At the r2SCAN level, Hf_Nb in a-Ni$_{60}$Nb$_{40}$ (avg. over sites) (remark: not checked against measurements; a learned potential made the glass; only 2 sites gave a value; sites were chosen for an easy hop of the host's atom) shows a vacancy binding energy, E$_b$, with a neighbouring Nb vacancy (positive if attractive) of 0.12 eV and a barrier to jump into a neighbouring Nb vacancy of 0.47 eV.